{"compound": "calcium bismuth nitride (Ca₃BiN)", "space_group": "P6₃/mmc", "system": "spin polarization neglected", "method": "PBE", "formation enthalpy [eV atom⁻¹]": -1.0}
{"compound": "lithium gold antimonide (Li₂AuSb)", "space_group": "C2/c", "method": "HSEsol", "formation enthalpy [eV atom⁻¹]": -0.6}
{"compound": "MoSCl", "space_group": "P1̄", "method": "optB88-vdW", "formation enthalpy [eV atom⁻¹]": -1.0}
{"compound": "Ru-Ir compound RuIr₃", "space_group": "Pm3̄m", "method": "PBE", "formation enthalpy [eV atom⁻¹]": 0.0}
{"compound": "D022 Ni₃Mo", "space_group": "I4/mmm", "method": "PBE", "formation enthalpy [eV atom⁻¹]": -0.1}
{"compound": "Ti2Ni", "space_group": "Fddd", "observed": "Ti2Ni (cubic, Fd-3m): formation enthalpy = -80.8 kJ/mol (298 K)", "method": "PBE", "formation enthalpy [eV atom⁻¹]": -0.3}
{"compound": "beryllium manganese fluoride (BeMnF₄)", "space_group": "Cmcm", "method": "r2SCAN+U", "formation enthalpy [eV atom⁻¹]": -3.2}
{"compound": "silver scandium zirconium oxide (AgScZr₂O₆)", "space_group": "P2/m", "method": "r2SCAN", "formation enthalpy [eV atom⁻¹]": -3.1}
{"compound": "Zr₂Hf₃BSb₃", "space_group": "P6₃/mcm", "method": "r2SCAN+rVV10", "formation enthalpy [eV atom⁻¹]": -0.8}
{"compound": "K₂Mn₂O₉Se₂", "space_group": "R3m", "method": "r2SCAN+U", "formation enthalpy [eV atom⁻¹]": -1.6}
{"compound": "vacancy-ordered double perovskite PbCs₂Cl₆", "method": "PBE", "formation enthalpy [eV atom⁻¹]": -1.4}
{"compound": "Cs2TlCuF6", "space_group": "C2/m", "method": "r2SCAN", "formation enthalpy [eV atom⁻¹]": -2.4}
{"compound": "3R-NbS₂", "space_group": "R3m", "observed": "NbS2 (phase not stated): formation enthalpy = -356 kJ/mol, or -1.23 eV/atom (298.15 K)", "method": "optB86b-vdW", "formation enthalpy [eV atom⁻¹]": -1.1}
{"compound": "Sc₂YTe₂Br₅", "space_group": "P1̄", "method": "r2SCAN+D4", "formation enthalpy [eV atom⁻¹]": -1.8}
{"compound": "nickel manganese selenide (NiMn₂Se₄)", "space_group": "C2/m", "method": "r2SCAN+rVV10", "formation enthalpy [eV atom⁻¹]": -0.6}
{"compound": "LaCrN2", "space_group": "P4/mmm", "method": "PBE", "formation enthalpy [eV atom⁻¹]": -0.9}
{"compound": "LuMg3", "space_group": "R-3m", "method": "r2SCAN", "formation enthalpy [eV atom⁻¹]": 0.0}
{"compound": "Rh-Pt-Ag-Zn compound RhPtAg₂Zn₄", "space_group": "P4/mmm", "method": "r2SCAN+rVV10", "formation enthalpy [eV atom⁻¹]": -0.3}
{"compound": "K-Pb-Bi compound KPbBi", "space_group": "P6₃mc", "method": "r2SCAN+rVV10", "formation enthalpy [eV atom⁻¹]": -0.3}
{"compound": "potassium manganese arsenide (KMnAs)", "space_group": "P4/nmm", "method": "PBE", "formation enthalpy [eV atom⁻¹]": -0.4}
{"compound": "Hf₅Si₃N", "space_group": "P6₃/mcm", "method": "r2SCAN", "formation enthalpy [eV atom⁻¹]": -1.1}
{"compound": "perite (BiPbO₂Cl)", "method": "r2SCAN+rVV10", "formation enthalpy [eV atom⁻¹]": -1.5}
{"compound": "Sc-Co compound ScCo", "space_group": "Pm3̄m", "method": "PBE", "formation enthalpy [eV atom⁻¹]": -0.4}
{"compound": "barium aluminum carbide (Ba₃Al₂C₁₂)", "space_group": "P6̄m2", "method": "r2SCAN+rVV10", "formation enthalpy [eV atom⁻¹]": -0.2}
{"compound": "rubidium iron oxide (Rb₂Fe₂O₅)", "space_group": "C2/m", "method": "r2SCAN+U", "formation enthalpy [eV atom⁻¹]": -1.5}
{"compound": "TaO(AsO4)", "space_group": "P4/n", "method": "r2SCAN", "formation enthalpy [eV atom⁻¹]": -2.2}
{"compound": "Na-Ga-Pb compound NaGaPb₂", "space_group": "P2/m", "method": "r2SCAN", "formation enthalpy [eV atom⁻¹]": 0.0}
{"compound": "Ni₃NaO₆Br", "space_group": "P1", "method": "r2SCAN+rVV10", "formation enthalpy [eV atom⁻¹]": -1.1}
{"compound": "Na₃TeF₇", "space_group": "Cm", "method": "r2SCAN+rVV10", "formation enthalpy [eV atom⁻¹]": -2.7}
{"compound": "cesium barium chloride (CsBaCl₃)", "space_group": "Pnma", "method": "PBE", "formation enthalpy [eV atom⁻¹]": -2.4}
{"compound": "rubidium lead yttrium telluride (RbPbY₄Te₄)", "space_group": "R3̄m", "method": "r2SCAN", "formation enthalpy [eV atom⁻¹]": -1.5}
{"compound": "Be₆B₂O₉", "space_group": "C2", "method": "r2SCAN", "formation enthalpy [eV atom⁻¹]": -2.8}